Q: What does HSE06 ΔSCF on r²SCAN+rVV10 geometries give for a surface Ti atom (bonded to 5 O, and to O of the adsorbate; 1.6 Å below the adsorbate-free surface's top heavy atom) beside the adsorbed product of the step O-Ti(C5Me5)(OMe)2* + H2O → O-Ti(C5Me5)(OH)(OMe)* + MeOH (earlier: Ti(C5Me5)(OMe)3 binds at O-H and loses OMe as MeOH) on surface-hydroxylated anatase TiO2(001) (4.7 OH_t/nm²) (coverage 0.78 per nm²) (remark: its lab check passed, but had no case like this; the real surface's full reconstruction is left out; its calibration, in a metal, may not carry over; the product may have lower forms; less sure, as electrons probably drifted into a level that the hole pulls down; less sure for a transition metal in a compound)?
A: The Ti 2p3/2 binding energy (referenced to the vacuum level of the adsorbate-free surface, calibrated to one measured line) is 463.90 eV.

Q: What does r²SCAN ΔSCF on r²SCAN+rVV10 geometries give for a surface Ti atom (bonded to 5 N, and to C of the adsorbate; level with the adsorbate-free surface's top heavy atom; one of 2 alike) beside reacted NiCp2 (split into C5H5Ni (on N) and C5H5 (on Ti)) on clean (100) surface of TiN (coverage 0.86 per nm²) (remark: its lab check passed, but had no case like this; its calibration, in a metal, may not carry over; other products may be lower)?
A: The Ti 2p3/2 binding energy (referenced to the Fermi level, calibrated to one measured line) is 454.95 eV.

Task: estimate the r²SCAN ΔSCF on r²SCAN+rVV10 geometries result for a surface Ti atom (bonded to H and 9 Ti, and to O of the adsorbate; 0.1 Å above the adsorbate-free surface's top heavy atom; one of 2 alike) beside reacted EtOH (split into C2H5O (on Ti) and H (on Ti)) on bare Ti(0001) (coverage 0.84 per nm²) (remark: its lab check passed, but had no case like this; other products may be lower).
Answer: Ti 2p3/2 binding energy (referenced to the Fermi level, calibrated to one measured line) 453.91 eV, Ti 2p3/2 core-level shift with respect to the substrate line 0.18 eV, Ti 2p3/2 CLS in the initial-state approximation, relative to the substrate peak 0.37 eV and core-hole screening contribution to the Ti 2p3/2 BE shift relative to the substrate signal -0.19 eV